| compound | symmetry | theory | result | measured |
|---|---|---|---|---|
| MnNi4P | Pmn2_1 | r2SCAN | ρ_calc 7.90 g/cm³; cohesive energy E_c 4.50 eV/atom; DOS at E_F 0.569 per eV per atom | - |
| HgVO3 | R-3 | r²SCAN+U | ρ_calc 5.59 g/cm³; energy relative to the most stable decomposition products 93 meV per atom | - |
| FeTa2O6 | Fddd | PBE | ρ_calc 7.31 g/cm³; energy relative to the most stable decomposition products 53 meV per atom; cohesive energy E_c 6.83 eV/atom; DOS at E_F 0.29 per eV per atom | FeTa2O6 (tapiolite, P42/mnm): density = 7.9 g/cm³ |
| RbV2OTe2 | P4/mmm | r²SCAN+rVV10 | ρ_calc 5.47 g/cm³; energy relative to the most stable decomposition products -56 meV per atom; cohesive energy E_c 4.50 eV/atom; DOS at E_F 0.36 per eV per atom | - |